Simulation summary

compound & symmetry & functional & mean Bader basin volume V$_{Bader}$ of Y [Å³] & mean Bader basin volume V$_{Bader}$ of Rh [Å³] & mean Bader basin volume V$_{Bader}$ of Sn [Å³] \\
\hline
Y$_3$Rh$_2$Sn$_3$ & Cmcm & DFT (r2SCAN) & 16.7 & 25.6 & 27.8 \\